trigonal CoLi2NaH6 (space group P-3m1, #164) / DFT (r2SCAN) / per-atom electron population of the occupied Co(3d) states: 8.0 / band center ε_3d − E_VBM of occupied Co states: -0.65 eV / per-atom electron population of the occupied H(1s) states: 1.4 / band center ε_1s − E_VBM of occupied H states: -2.73 eV